α-AlF<sub>3</sub>, point defect C<sub>F</sub> by HSE06 -> most positive stable charge state 5 e
Zn4SeS3 [P-43m], F on Se's site, an ordered alloy by DD-RSH-CAM (remark: this method missed its lab check) -> most positive stable charge state 1 e, lowest thermodynamically stable charge state -1 e
Ge<sub>4</sub>Se<sub>3</sub>S [P-1, No. 2], point defect Nb<sub>Ge</sub>, ordered alloy, 2i site coordinated by 1 S and 2 Se, mean distance 2.53 Å by r2SCAN+rVV10 with HSE06 band edges (remark: a charge may not be stable) -> most positive stable charge state 2 e, lowest thermodynamically stable charge state -2 e
InAl<sub>3</sub>As<sub>4</sub> (indium aluminum arsenide) [P-43m, No. 215], point defect Be<sub>In</sub>, ordered alloy by HSE06 (remark: not checked against measurements) -> most positive stable charge state 0.00 e, lowest thermodynamically stable charge state -1 e
GaSb (gallium antimonide), point defect Cd<sub>Ga</sub> by DD-RSH-CAM (remark: this method missed its lab check) -> most positive stable charge state 0.00 e, lowest thermodynamically stable charge state -1 e
zircon-type ZrSiO<sub>4</sub>, point defect Au<sub>i</sub> by r2SCAN with HSE06 band edges (remark: a lower state may be missing; a charge may not be stable; the carriers may be the host's own; a further charge may be stable) -> most positive stable charge state 4 e
wurtzite CdS, point defect Te<sub>S</sub> by DD-RSH-CAM (remark: a further charge may be stable) -> most positive stable charge state 2 e, lowest thermodynamically stable charge state 0.00 e
Al<sub>2</sub>SbAs [P-4m2, No. 115], Al-site vanadium, ordered alloy by DD-RSH-CAM (remark: this method missed its lab check) -> most positive stable charge state 0.00 e, lowest thermodynamically stable charge state -1 e
beta-Si3N4 [P63/m], Nb on Si's site by r2SCAN with HSE06 band edges (remark: a further charge may be stable; this method missed its lab check) -> most positive stable charge state 1 e
InAl<sub>3</sub>P<sub>4</sub> (indium aluminum phosphide) [P-43m, No. 215], point defect Mo<sub>i</sub>, ordered alloy by HSE06 (remark: a lower state may be missing; a further charge may be stable; a charge may not be stable; this method missed its lab check) -> most positive stable charge state 3 e
cubic perovskite SrTiO<sub>3</sub>, point defect Er<sub>Sr</sub> by HSE06 (remark: a further charge may be stable; this method missed its lab check) -> most positive stable charge state 1 e, lowest thermodynamically stable charge state 0.00 e
MgZnSe2 [P-4m2], interstitial Pd, an ordered alloy by DD-RSH-CAM (remark: a lower state may be missing; a further charge may be stable; this method missed its lab check) -> most positive stable charge state 2 e, lowest thermodynamically stable charge state 0.00 e
CuAu-ordered GaAlAs2 [P-4m2], Re on Ga's site, an ordered alloy by DD-RSH-CAM (remark: a charge may not be stable) -> most positive stable charge state 2 e
MgZn<sub>3</sub>Se<sub>4</sub> (magnesium zinc selenide) [P-43m, No. 215], point defect P<sub>i</sub>, ordered alloy by HSE06 (remark: a lower state may be missing; the guest may have taken a host atom's site; this method missed its lab check) -> most positive stable charge state 3 e
Mg<sub>3</sub>CdTe<sub>4</sub> (magnesium cadmium telluride) [P-43m, No. 215], point defect Sb<sub>Te</sub>, ordered alloy by DD-RSH-CAM (remark: this method missed its lab check) -> most positive stable charge state 3 e, lowest thermodynamically stable charge state -1 e
monoclinic ZrO<sub>2</sub> [P2<sub>1</sub>/c, No. 14], point defect Gd<sub>Zr</sub> by r2SCAN with HSE06 band edges (remark: a further charge may be stable; this method missed its lab check) -> most positive stable charge state 1 e, lowest thermodynamically stable charge state -1 e
rhombohedral Bi2Te3 [R-3m], Be on Bi's site by r2SCAN+rVV10 with HSE06 band edges (remark: this method missed its lab check) -> most positive stable charge state 0.00 e, lowest thermodynamically stable charge state -1 e
MgZnO<sub>2</sub> (magnesium zinc oxide) [Pmc2<sub>1</sub>, No. 26], point defect Co<sub>i</sub>, ordered alloy by HSE06 (remark: a lower state may be missing; a further charge may be stable; this method missed its lab check) -> most positive stable charge state 2 e, lowest thermodynamically stable charge state 0.00 e
α-Ga<sub>2</sub>O<sub>3</sub>, point defect Pt<sub>i</sub> by HSE06 (remark: a lower state may be missing; the guest may have taken a host atom's site; a further charge may be stable; this method missed its lab check) -> most positive stable charge state 4 e
C-type Dy<sub>2</sub>O<sub>3</sub>, point defect C<sub>O</sub> by HSE06 -> most positive stable charge state 6 e
InAl<sub>7</sub>N<sub>8</sub> (indium aluminum nitride) [Cm, No. 8], point defect Ce<sub>Al</sub>, atomically ordered alloy, substitution at the 2a Wyckoff site, 4 neighbouring N atoms, average site–N distance 1.91 Å by r2SCAN with HSE06 band edges (remark: not checked against measurements) -> most positive stable charge state 1 e, lowest thermodynamically stable charge state 0.00 e
orthorhombic Sb<sub>2</sub>Se<sub>3</sub> [Pnma, No. 62], point defect Be<sub>Sb</sub>, at the 4c position, 6 × Se at ⟨d⟩ = 2.95 Å by HSE06 (remark: not checked against measurements) -> most positive stable charge state 1 e, lowest thermodynamically stable charge state -1 e
Ga3AlP4 [P-43m], interstitial Zn, an ordered alloy by r2SCAN with HSE06 band edges (remark: a further charge may be stable; a lower state may be missing) -> most positive stable charge state 2 e
CdTe (cadmium telluride), point defect Li<sub>Cd</sub> by r2SCAN+rVV10 with HSE06 band edges (remark: this method missed its lab check) -> most positive stable charge state 0.00 e, lowest thermodynamically stable charge state -1 e